DFT results

Within PBE+D3(BJ), HfSSe (space group P3m1) ([0001], [1-100] shear strain component = +4.5%) is found to have a mean distance to the nearest neighbour of 2.577 Å, a shortest distance from Hf to its first shell of neighbours of 2.533 Å and a longest distance from Hf to its first shell of neighbours of 2.673 Å.
Within GFN1-xTB (tight binding), MgCdGa4O8 (space group F-43m) is found to have a bulk modulus of 92 GPa.